Relaxed structures from a DFT study of these cases:
- an O vacancy with added F near the interface of GeO2 on Ge(001)
- an O vacancy near the interface of GeO2 on Ge(001)

They can include metastable forms and reference structures, such as a clean host or a free molecule. Learned potentials proposed many of the starting structures, and made any amorphous part.

A periodic cell (FGe124H6O62, charge +1), relaxed in r2SCAN:
193
Lattice="11.3532 0 0 0 11.3532 0 0.4811 -0.3806 28.5721" pbc="T T T"
O 4.958 4.83 0.088
H 4.287 9.319 0.066
O 5.758 0.556 0.549
O 3.121 2.806 0.809
O 8.536 8.222 0.762
H 11.099 5.419 1.01
Ge 7.174 1.354 1.305
Ge 2.007 7.438 1.31
Ge 9.725 9.458 1.305
Ge 1.943 1.631 1.461
Ge 4.238 4.015 1.495
Ge 10.139 4.353 1.536
Ge 3.827 9.178 1.5
Ge 7.407 7.109 1.636
Ge 8.559 11.17 2.644
Ge 2.904 5.612 2.747
Ge 0.147 8.381 2.661
Ge 3.011 11.17 2.74
Ge 0.134 2.733 2.751
Ge 5.868 2.771 2.819
Ge 5.694 8.341 2.856
Ge 8.687 5.587 3.017
Ge 10.023 1.244 4.084
Ge 4.452 1.244 4.172
Ge 1.504 4.177 4.193
Ge 7.145 9.842 4.173
Ge 1.472 9.859 4.16
Ge 7.21 4.15 4.308
Ge 4.353 6.889 4.274
Ge 10.164 7.028 4.268
Ge 2.97 2.704 5.539
Ge 8.655 2.668 5.596
Ge 2.911 8.397 5.582
Ge 8.627 8.436 5.576
Ge 11.41 11.234 5.593
Ge 5.762 5.52 5.709
Ge 0.146 5.559 5.685
Ge 5.809 11.233 5.666
Ge 1.514 1.308 6.971
Ge 10.044 4.113 7.031
Ge 7.216 7 7.013
Ge 4.348 9.797 7.02
Ge 7.236 1.289 7.063
Ge 4.343 4.079 7.068
Ge 1.552 6.979 7.075
Ge 10.014 9.825 7.051
Ge 11.471 2.704 8.44
Ge 8.607 5.551 8.415
Ge 5.78 8.387 8.444
Ge 2.917 11.232 8.399
Ge 5.789 2.686 8.466
Ge 2.952 5.534 8.482
Ge 11.442 8.384 8.451
Ge 8.621 11.228 8.499
Ge 4.331 1.27 9.848
Ge 1.53 9.806 9.84
Ge 10.061 1.297 9.89
Ge 1.514 4.111 9.888
Ge 7.197 4.148 9.851
Ge 4.387 6.954 9.885
Ge 10.01 6.952 9.858
Ge 7.179 9.8 9.893
Ge 2.947 2.688 11.299
Ge 8.629 2.756 11.261
Ge 5.78 5.519 11.31
Ge 11.425 5.534 11.272
Ge 2.952 8.394 11.266
Ge 8.597 8.361 11.298
Ge 5.709 11.201 11.278
Ge 11.482 11.199 11.277
Ge 7.121 1.353 12.584
Ge 1.504 6.971 12.641
Ge 1.558 1.226 12.716
Ge 4.337 4.122 12.744
Ge 10.034 4.139 12.741
Ge 7.175 6.94 12.735
Ge 10.06 9.781 12.681
Ge 4.327 9.789 12.763
Ge 8.549 -0.079 13.893
Ge 5.75 2.673 14.146
Ge 11.493 2.658 14.073
Ge 2.867 5.564 14.099
Ge 11.504 8.354 14.129
Ge 2.918 -0.179 14.249
Ge 8.625 5.583 14.171
Ge 5.73 8.341 14.164
Ge 9.997 1.208 15.353
Ge 7.27 9.82 15.357
Ge 1.518 4.08 15.516
Ge 7.198 4.111 15.524
Ge 4.413 1.186 15.645
Ge 4.181 7.005 15.614
Ge 10.112 6.96 15.598
Ge 1.492 9.732 15.719
Ge 9.109 8.928 16.67
Ge 10.866 10.772 16.735
Ge 8.86 2.829 16.759
Ge 5.51 5.352 16.773
Ge 3.2 2.929 16.905
Ge 11.253 5.24 16.921
Ge 5.962 11.103 16.909
O 9.915 4.137 17.27
Ge 2.871 8.355 17.318
O 4.478 4.064 17.382
H 6.812 0.622 17.833
O 11.015 0.295 18.297
O 8.425 2.133 18.34
H 0.437 5.564 18.297
F 5.953 6.212 18.267
O 8.306 8.719 18.273
Ge 4.609 9.744 18.422
O 2.474 2.543 18.485
O 1.984 7.361 18.577
O 3.92 -0.185 19.245
O 10.574 7.542 19.517
O 7.095 4.188 19.622
O 1.144 9.702 19.635
Ge 8.451 3.065 19.81
Ge 0.909 7.983 19.827
Ge 9.175 8.584 19.771
O 5.369 8.849 19.802
Ge 11.233 10.898 19.846
O 10.002 3.82 20.047
Ge 2.825 3.118 20.093
O 4.109 4.315 20.095
O 9.757 10.111 20.394
O 1.441 3.958 20.734
Ge 5.731 4.521 20.672
Ge 6.262 7.807 20.807
Ge 4.106 0.317 20.893
O 7.989 7.939 20.888
O 0.459 0.737 20.953
O 3.187 1.765 21.144
O 8.178 1.995 21.166
O 5.814 6.186 21.236
O 5.784 0.627 21.306
Ge 11.163 3.877 21.346
O 1.256 7.583 21.497
O 3.599 10.291 21.86
Ge 6.681 1.933 22.062
O 5.926 3.509 22.087
O 10.876 5.397 22.124
O 5.76 8.363 22.535
Ge 11.455 1.068 22.635
O 10.838 2.696 22.582
Ge 0.417 6.721 22.784
O 10.3 -0.091 23.191
Ge 4.456 9.567 23.173
O 10.438 7.557 23.606
O 1.508 0.998 23.669
O 7.03 1.595 23.723
O 7.733 6.336 23.722
O 3.529 2.945 23.756
Ge 6.145 7.043 23.843
O 1.702 6.278 23.899
O 4.657 6.118 23.976
O 3.307 8.616 24.038
O 5.151 10.819 24.126
H 4.041 3.615 24.225
O 8.028 10.41 24.498
Ge 6.678 0.152 24.624
Ge 9.277 6.702 24.63
Ge 3.175 6.947 24.567
Ge 2.195 2.277 24.651
Ge 9.648 -0.279 24.814
O 0.991 3.514 24.891
O 10.087 5.24 25.119
O 6.083 8.245 25.106
H 9.636 1.01 25.612
O 10.464 9.747 25.572
Ge 11.268 4.291 26.009
O 8.741 7.621 26.026
O 2.823 1.557 26.111
O 6.499 0.675 26.275
O 3.104 6.766 26.294
O 1.684 10.212 26.426
Ge 7.1 8.002 26.523
O 10.381 3.007 26.812
O 0.47 7.723 26.89
Ge 11.535 9.442 26.892
Ge 2.667 0.132 27.089
O 0.914 5.095 27.207
O 6.373 6.574 27.203
O 4.224 10.721 27.337
Ge 1.747 6.64 27.451
O 6.915 9.45 27.464
Ge 5.947 10.936 27.518
O 8.082 4.336 27.633
Ge 9.323 3.221 28.215
Ge 6.909 5.401 28.414
O 10.811 9.901 28.419
O 1.798 0.544 28.543
O 8.575 1.643 28.511

A periodic cell (FGe124H6O62, charge +1), relaxed in r2SCAN:
193
Lattice="11.3532 0 0 0 11.3532 0 0.4811 -0.3806 28.5721" pbc="T T T"
O 4.971 4.819 0.12
H 4.321 9.288 0.077
O 5.845 0.414 0.535
O 3.133 2.802 0.84
O 8.558 8.243 0.785
H 11.112 5.406 1.007
Ge 7.192 1.317 1.282
Ge 2.03 7.419 1.303
Ge 9.752 9.469 1.321
Ge 1.939 1.636 1.475
Ge 4.256 4.008 1.522
Ge 10.144 4.346 1.53
Ge 3.84 9.169 1.505
Ge 7.408 7.118 1.6
Ge 0.173 8.371 2.659
Ge 3.017 11.163 2.736
Ge 8.588 11.177 2.663
Ge 0.143 2.744 2.77
Ge 5.886 2.739 2.811
Ge 2.926 5.614 2.766
Ge 5.713 8.342 2.859
Ge 8.684 5.592 2.995
Ge 10.044 1.25 4.106
Ge 4.46 1.235 4.174
Ge 1.519 4.185 4.21
Ge 7.163 9.844 4.18
Ge 1.49 9.852 4.165
Ge 7.227 4.14 4.295
Ge 4.379 6.893 4.288
Ge 10.169 7.024 4.258
Ge 2.988 2.706 5.547
Ge 8.672 2.677 5.606
Ge 2.933 8.4 5.594
Ge 8.647 8.439 5.58
Ge 11.435 11.234 5.605
Ge 5.789 5.513 5.713
Ge 0.155 5.569 5.691
Ge 5.824 11.234 5.674
Ge 1.536 1.31 6.987
Ge 10.062 4.121 7.045
Ge 7.242 7 7.022
Ge 4.367 9.802 7.035
Ge 7.252 1.295 7.07
Ge 4.364 4.082 7.078
Ge 1.568 6.986 7.084
Ge 10.034 9.828 7.061
Ge 8.636 5.561 8.437
Ge 2.942 11.239 8.42
Ge 5.811 2.692 8.481
Ge 11.492 2.712 8.452
Ge 2.974 5.543 8.491
Ge 5.803 8.389 8.454
Ge 11.466 8.394 8.467
Ge 8.641 11.238 8.507
Ge 4.356 1.28 9.87
Ge 10.081 1.305 9.903
Ge 1.538 4.121 9.9
Ge 7.219 4.159 9.865
Ge 4.408 6.964 9.899
Ge 10.045 6.963 9.886
Ge 1.55 9.815 9.863
Ge 7.204 9.808 9.903
Ge 5.734 -0.148 11.297
Ge 11.502 -0.141 11.298
Ge 2.963 2.699 11.317
Ge 8.655 2.773 11.275
Ge 5.804 5.534 11.327
Ge 11.473 5.548 11.304
Ge 2.981 8.406 11.289
Ge 8.626 8.38 11.316
Ge 7.155 1.361 12.596
Ge 1.579 1.238 12.741
Ge 1.552 6.991 12.692
Ge 7.202 6.957 12.749
Ge 10.084 9.797 12.709
Ge 4.354 4.14 12.759
Ge 10.069 4.152 12.757
Ge 4.348 9.803 12.793
Ge 8.579 -0.056 13.926
Ge 5.736 2.66 14.143
Ge 11.521 2.675 14.101
Ge 2.921 5.573 14.171
Ge 8.675 5.62 14.177
Ge 5.774 8.366 14.19
Ge 11.531 8.375 14.162
Ge 2.934 -0.164 14.281
Ge 10.04 1.216 15.392
Ge 7.289 9.854 15.389
Ge 7.271 4.076 15.469
Ge 1.534 4.097 15.564
Ge 10.141 6.987 15.636
Ge 4.432 1.198 15.686
Ge 4.215 7.1 15.703
Ge 1.513 9.749 15.761
Ge 5.541 5.296 16.65
Ge 9.126 8.956 16.694
Ge 8.892 2.831 16.791
Ge 10.886 10.783 16.785
Ge 3.2 2.931 16.958
Ge 11.265 5.26 16.965
Ge 5.965 11.114 16.951
O 9.885 4.195 17.268
O 4.516 4.093 17.358
Ge 2.874 8.413 17.411
H 6.824 0.643 17.857
O 8.308 8.772 18.278
O 10.972 0.298 18.352
O 8.349 2.212 18.359
H 0.441 5.542 18.354
Ge 4.602 9.824 18.512
O 2.514 2.625 18.553
O 1.978 7.353 18.595
F 5.956 6.751 19.063
O 3.857 -0.092 19.258
O 10.544 7.529 19.49
O 1.114 9.678 19.596
O 7.116 4.278 19.747
Ge 0.871 7.964 19.837
Ge 9.14 8.564 19.799
Ge 8.451 3.11 19.854
Ge 11.217 10.874 19.893
O 10.051 3.77 20.031
O 5.382 9.128 19.952
Ge 2.874 3.176 20.176
O 4.182 4.359 20.166
O 9.756 10.069 20.451
Ge 6.197 7.709 20.572
O 1.47 4.011 20.774
O 7.922 7.898 20.84
Ge 4.087 0.336 20.933
Ge 5.773 4.528 20.855
O 0.487 0.684 21.001
O 3.202 1.809 21.202
O 8.187 2.001 21.173
O 5.782 0.635 21.283
Ge 11.182 3.872 21.363
O 5.917 6.166 21.544
O 1.213 7.575 21.503
O 3.542 10.352 21.913
Ge 6.707 1.877 22.094
O 10.842 5.391 22.109
O 5.947 3.449 22.204
O 5.671 8.348 22.401
O 10.854 2.679 22.581
Ge 11.464 1.048 22.677
Ge 11.715 6.722 22.797
Ge 4.46 9.508 23.13
O 10.297 -0.099 23.228
Ge 6.067 6.886 23.521
O 7.699 6.209 23.64
O 10.352 7.546 23.564
O 1.513 0.998 23.711
O 7.103 1.487 23.726
O 3.527 2.97 23.77
O 4.539 6.023 23.871
O 1.623 6.294 23.934
O 3.259 8.593 23.982
O 5.155 10.746 24.124
H 3.943 3.751 24.157
Ge 3.154 6.931 24.527
O 8.03 10.318 24.527
Ge 6.679 0.061 24.626
Ge 9.187 6.647 24.555
Ge 2.198 2.3 24.666
Ge 9.636 11.012 24.843
O 0.985 3.529 24.885
O 5.999 8.049 24.887
O 10.079 5.235 25.082
O 10.466 9.686 25.589
H 9.604 0.936 25.661
Ge 11.251 4.308 25.991
O 8.638 7.554 25.952
O 2.826 1.589 26.131
O 6.477 0.626 26.266
O 3.096 6.768 26.266
Ge 6.957 7.896 26.333
O 1.662 10.252 26.439
O 10.379 3.014 26.804
Ge 11.537 9.448 26.92
O 0.478 7.736 26.984
Ge 2.64 0.17 27.109
O 6.281 6.506 27.144
O 0.897 5.101 27.201
O 6.753 9.334 27.298
Ge 1.766 6.625 27.438
O 4.18 10.765 27.439
Ge 5.921 10.874 27.493
O 8.086 4.337 27.636
Ge 9.325 3.217 28.206
Ge 6.895 5.412 28.373
O 10.809 9.935 28.441
O 8.575 1.639 28.498
O 1.759 0.596 28.555

A periodic cell (FGe124H6O62, charge -1), relaxed in r2SCAN:
193
Lattice="11.3532 0 0 0 11.3532 0 0.4811 -0.3806 28.5721" pbc="T T T"
O 4.968 4.809 0.098
H 4.274 9.334 0.052
O 5.768 0.544 0.486
O 3.123 2.792 0.814
O 8.56 8.203 0.758
H 11.117 5.4 1.01
Ge 7.172 1.329 1.269
Ge 2.003 7.425 1.277
Ge 9.742 9.442 1.314
Ge 1.952 1.606 1.459
Ge 4.242 3.999 1.504
Ge 10.148 4.337 1.525
Ge 3.825 9.164 1.486
Ge 7.419 7.093 1.625
Ge 8.55 11.151 2.633
Ge 0.132 2.708 2.741
Ge 2.896 5.601 2.735
Ge 0.154 8.354 2.663
Ge 3.012 11.145 2.743
Ge 5.872 2.737 2.808
Ge 5.695 8.323 2.84
Ge 8.69 5.566 3.009
Ge 10.016 1.224 4.078
Ge 4.452 1.219 4.172
Ge 1.501 4.156 4.186
Ge 1.472 9.835 4.162
Ge 7.141 9.82 4.168
Ge 7.21 4.124 4.297
Ge 4.349 6.873 4.263
Ge 10.165 7.003 4.269
Ge 2.963 2.679 5.536
Ge 8.65 2.644 5.597
Ge 2.909 8.373 5.586
Ge 8.62 8.411 5.576
Ge 11.402 11.211 5.589
Ge 0.141 5.53 5.688
Ge 5.757 5.495 5.696
Ge 5.803 11.205 5.67
Ge 1.504 1.283 6.975
Ge 10.035 4.088 7.039
Ge 7.205 6.973 7.014
Ge 4.341 9.771 7.029
Ge 10.008 9.803 7.05
Ge 7.228 1.265 7.065
Ge 4.338 4.054 7.061
Ge 1.547 6.953 7.077
Ge 8.594 5.526 8.426
Ge 2.908 11.206 8.409
Ge 5.776 2.66 8.47
Ge 11.458 2.677 8.451
Ge 2.943 5.5 8.481
Ge 5.768 8.355 8.457
Ge 11.43 8.356 8.453
Ge 8.609 11.199 8.501
Ge 1.519 9.772 9.849
Ge 4.322 1.245 9.86
Ge 10.036 1.274 9.899
Ge 1.505 4.086 9.897
Ge 7.175 4.125 9.863
Ge 4.373 6.911 9.895
Ge 9.999 6.93 9.87
Ge 7.171 9.771 9.902
Ge 2.939 2.67 11.31
Ge 8.598 2.731 11.278
Ge 5.759 5.486 11.341
Ge 11.417 5.511 11.284
Ge 2.931 8.341 11.276
Ge 8.573 8.323 11.315
Ge 5.703 11.171 11.29
Ge 11.458 11.168 11.274
Ge 7.084 1.341 12.62
Ge 1.534 1.198 12.701
Ge 10.002 4.133 12.745
Ge 1.497 6.924 12.69
Ge 10.039 9.751 12.689
Ge 4.315 4.086 12.787
Ge 7.16 6.906 12.773
Ge 4.337 9.713 12.752
Ge 8.535 -0.099 13.9
Ge 11.455 2.64 14.046
Ge 11.464 8.315 14.149
Ge 5.73 2.665 14.211
Ge 8.572 5.524 14.225
Ge 2.892 5.555 14.172
Ge 5.691 8.262 14.226
Ge 2.892 11.091 14.169
Ge 9.959 1.23 15.355
Ge 7.25 9.797 15.355
Ge 1.457 4.051 15.5
Ge 4.331 1.089 15.578
Ge 7.034 4.21 15.64
Ge 10.048 6.958 15.642
Ge 1.501 9.698 15.683
Ge 4.318 6.811 15.767
Ge 8.757 2.859 16.715
Ge 9.136 9.018 16.684
Ge 10.914 10.81 16.693
Ge 3.051 2.759 16.855
Ge 11.204 5.216 16.921
Ge 5.911 11.088 16.875
O 4.506 3.696 17.053
Ge 2.909 8.313 17.237
O 9.864 4.119 17.27
Ge 5.467 5.201 17.387
H 6.731 0.681 17.751
O 11.069 0.28 18.294
O 8.425 2.108 18.319
H 0.405 5.524 18.297
O 8.467 9.206 18.342
Ge 4.569 9.753 18.409
O 2.37 2.545 18.502
O 1.974 7.344 18.505
F 6.97 7.055 18.68
O 3.911 -0.148 19.227
O 10.581 7.651 19.451
O 7.252 4.25 19.645
O 1.269 9.711 19.602
Ge 8.538 3.04 19.781
Ge 0.937 8.002 19.761
Ge 9.255 8.767 19.828
O 5.299 8.895 19.819
Ge 11.389 10.931 19.847
O 4.209 4.271 19.934
O 10.142 3.696 20.002
Ge 2.877 3.121 20.064
Ge 6.458 7.672 20.229
Ge 5.805 4.562 20.598
O 9.979 10.173 20.571
O 1.552 3.996 20.799
Ge 4.143 0.323 20.879
O 8.008 8.166 20.895
O 0.649 0.765 20.951
O 3.297 1.818 21.146
O 5.877 6.251 21.102
O 8.221 2.022 21.173
O 5.831 0.637 21.268
Ge 11.249 3.857 21.335
O 1.249 7.574 21.436
O 3.576 10.362 21.883
Ge 6.693 1.968 22.019
O 5.937 3.545 22.018
O 10.886 5.38 22.086
O 5.71 8.417 22.505
Ge 11.607 1.071 22.631
O 10.934 2.679 22.583
Ge 0.419 6.724 22.732
Ge 4.477 9.556 23.128
O 10.501 -0.125 23.215
O 7.714 6.373 23.647
O 10.44 7.553 23.568
O 1.652 1.058 23.677
O 6.995 1.643 23.697
Ge 6.131 7.144 23.694
O 3.612 3.052 23.811
O 4.663 6.157 23.918
O 1.703 6.301 23.855
O 3.279 8.67 24.043
O 5.14 10.831 24.116
H 4.025 3.83 24.206
O 8.065 10.465 24.349
Ge 6.678 0.157 24.545
Ge 3.188 6.984 24.503
Ge 9.245 6.695 24.554
Ge 2.273 2.356 24.669
Ge 9.665 -0.233 24.755
O 1.029 3.557 24.898
O 10.06 5.223 25.052
O 6.09 8.23 25.084
H 9.617 1.087 25.497
O 10.346 9.808 25.669
Ge 11.251 4.321 25.969
O 8.737 7.564 25.997
O 6.568 0.628 26.228
O 2.862 1.637 26.151
O 3.098 6.739 26.236
O 1.631 10.329 26.348
Ge 7.092 7.958 26.478
O 10.389 3.022 26.785
O 0.508 7.793 26.834
Ge 11.533 9.502 26.881
Ge 2.691 0.164 27.053
O 0.843 5.157 27.192
O 6.362 6.556 27.213
O 4.235 10.716 27.278
Ge 1.748 6.669 27.393
O 6.912 9.4 27.448
Ge 5.969 10.9 27.454
O 8.08 4.314 27.627
Ge 9.339 3.214 28.196
Ge 6.914 5.386 28.407
O 1.836 0.514 28.534
O 8.607 1.629 28.502
O 10.882 9.898 28.461

A periodic cell (FGe124H6O62, net moment 1 μB), relaxed in r2SCAN:
193
Lattice="11.3532 0 0 0 11.3532 0 0.4811 -0.3806 28.5721" pbc="T T T"
O 4.967 4.832 0.093
H 4.322 9.266 0.055
O 5.909 0.358 0.519
O 3.127 2.816 0.815
O 8.55 8.255 0.767
H 11.103 5.421 0.989
Ge 7.214 1.312 1.269
Ge 2.036 7.42 1.292
Ge 9.75 9.476 1.293
Ge 1.931 1.651 1.449
Ge 4.257 4.017 1.495
Ge 10.14 4.359 1.517
Ge 3.837 9.174 1.484
Ge 7.396 7.125 1.566
Ge 0.172 8.379 2.631
Ge 3.011 11.174 2.704
Ge 8.604 11.184 2.652
Ge 5.887 2.742 2.776
Ge 0.144 2.76 2.753
Ge 2.932 5.621 2.75
Ge 5.71 8.352 2.836
Ge 8.672 5.605 2.97
Ge 4.455 1.248 4.143
Ge 10.048 1.266 4.09
Ge 1.484 9.865 4.137
Ge 1.52 4.2 4.191
Ge 10.16 7.04 4.23
Ge 7.161 9.855 4.155
Ge 7.218 4.149 4.267
Ge 4.378 6.906 4.267
Ge 2.987 2.72 5.525
Ge 8.666 2.692 5.582
Ge 2.928 8.416 5.567
Ge 8.642 8.454 5.558
Ge 5.819 11.249 5.644
Ge 11.435 11.248 5.583
Ge 5.785 5.525 5.687
Ge 0.148 5.587 5.664
Ge 1.533 1.328 6.961
Ge 7.243 1.313 7.044
Ge 10.055 4.14 7.017
Ge 7.233 7.014 6.993
Ge 4.36 9.822 7.006
Ge 10.028 9.847 7.036
Ge 4.359 4.102 7.055
Ge 1.559 7.007 7.058
Ge 2.936 -0.094 8.394
Ge 11.486 2.732 8.423
Ge 8.625 5.58 8.408
Ge 5.797 8.409 8.423
Ge 11.458 8.415 8.443
Ge 8.633 -0.096 8.481
Ge 5.805 2.713 8.457
Ge 2.964 5.564 8.465
Ge 4.346 1.304 9.842
Ge 7.212 4.181 9.843
Ge 1.543 9.84 9.837
Ge 10.073 1.33 9.875
Ge 1.526 4.143 9.872
Ge 4.397 6.994 9.87
Ge 10.027 6.985 9.853
Ge 7.193 9.827 9.874
Ge 5.726 -0.124 11.263
Ge 11.494 -0.113 11.27
Ge 2.956 2.726 11.29
Ge 8.649 2.793 11.254
Ge 5.792 5.564 11.292
Ge 11.448 5.571 11.265
Ge 2.969 8.434 11.266
Ge 8.616 8.403 11.289
Ge 7.14 1.38 12.565
Ge 1.522 7.011 12.644
Ge 1.565 1.27 12.715
Ge 4.342 4.177 12.724
Ge 10.06 4.179 12.736
Ge 7.186 6.987 12.72
Ge 10.075 9.825 12.679
Ge 4.339 9.84 12.766
Ge 8.567 -0.034 13.897
Ge 5.755 2.717 14.095
Ge 11.515 2.705 14.09
Ge 2.886 5.612 14.113
Ge 8.646 5.633 14.149
Ge 11.524 8.404 14.128
Ge 5.747 8.389 14.158
Ge 2.925 -0.119 14.257
Ge 10.01 1.258 15.368
Ge 7.273 9.875 15.357
Ge 1.54 4.13 15.546
Ge 7.206 4.141 15.46
Ge 4.418 1.287 15.627
Ge 10.117 7.019 15.588
Ge 4.203 7.066 15.621
Ge 1.511 9.776 15.732
Ge 8.851 2.893 16.748
Ge 5.561 5.399 16.724
Ge 9.113 8.981 16.675
Ge 10.875 10.814 16.747
Ge 5.941 -0.162 16.862
Ge 11.251 5.3 16.919
Ge 3.247 3.025 16.964
O 9.895 4.213 17.247
Ge 2.904 8.419 17.349
O 4.504 4.186 17.44
H 6.813 0.701 17.773
F 6.218 6.249 18.122
O 11.005 0.323 18.316
O 8.36 2.229 18.319
H 0.423 5.612 18.302
O 8.324 8.766 18.261
Ge 4.613 9.893 18.421
O 2.558 2.659 18.555
O 1.994 7.4 18.57
O 3.827 -0.068 19.218
O 10.561 7.571 19.488
O 1.135 9.716 19.624
Ge 8.484 3.062 19.846
O 7.14 4.208 19.841
Ge 0.891 7.997 19.822
Ge 9.137 8.589 19.797
O 5.592 9.298 19.771
Ge 11.221 10.903 19.862
O 10.089 3.72 20.021
Ge 2.922 3.157 20.194
O 4.233 4.332 20.292
O 9.752 10.116 20.408
Ge 6.171 7.772 20.552
O 1.509 3.972 20.81
Ge 4.115 0.294 20.897
O 7.932 7.96 20.869
O 0.453 0.729 20.98
Ge 5.829 4.432 20.991
O 8.253 1.889 21.121
O 3.24 1.767 21.2
O 5.819 0.539 21.258
Ge 11.208 3.854 21.357
O 1.239 7.57 21.482
O 6.064 6.03 21.692
O 3.571 10.299 21.869
Ge 6.793 1.74 22.065
O 10.864 5.385 22.081
O 6.002 3.28 22.278
O 5.641 8.292 22.352
O 10.857 2.692 22.606
Ge 11.43 1.048 22.661
Ge 0.387 6.712 22.772
Ge 4.472 9.46 23.103
O 10.256 -0.099 23.205
Ge 6.101 6.774 23.463
O 10.385 7.529 23.56
O 1.475 0.959 23.705
O 7.25 1.314 23.675
O 7.751 6.136 23.717
O 3.534 2.922 23.753
O 4.544 5.972 23.9
O 1.64 6.273 23.919
O 3.269 8.569 23.977
H 3.904 3.739 24.114
O 5.183 10.692 24.101
Ge 3.171 6.905 24.518
Ge 6.722 -0.044 24.614
Ge 2.201 2.252 24.64
Ge 9.233 6.632 24.57
O 8.07 10.2 24.593
O 6.045 8.002 24.799
Ge 9.661 10.959 24.835
O 1.024 3.507 24.894
O 10.142 5.239 25.115
O 10.599 9.668 25.513
H 9.611 0.862 25.683
Ge 11.297 4.285 26.002
O 8.682 7.563 25.96
O 2.835 1.515 26.088
O 6.497 0.579 26.233
O 3.095 6.782 26.263
Ge 6.977 7.868 26.263
O 1.75 10.128 26.525
O 10.407 2.997 26.805
Ge 11.561 9.401 26.917
O 11.802 7.684 27.034
Ge 2.652 0.137 27.116
O 6.3 6.472 27.07
O 0.956 5.058 27.216
O 6.711 9.281 27.256
Ge 1.783 6.606 27.443
O 4.206 10.805 27.509
Ge 5.946 10.848 27.48
O 8.088 4.316 27.62
Ge 9.338 3.211 28.192
Ge 6.898 5.412 28.33
O 10.773 9.935 28.393
O 1.74 0.622 28.527
O 8.595 1.631 28.483
